First-principles data

SevenNet-l3i5 (machine-learned potential) run on CsLuCl4 in R-3m finished: elastic modulus C44 = 12.99 GPa
PET-MAD-S 1.6 (machine-learned potential) run on YGa2N3 in P-3m1 finished: elastic modulus C44 = 92.50 GPa, Voigt-Reuss-Hill Poisson ratio ν_VRH = 0.303, longitudinal acoustic velocity (polycrystalline average) = 7.047 km s⁻¹, v_t (polycrystal) = 3.749 km s⁻¹, Debye temperature derived from elastic moduli = 560.0 K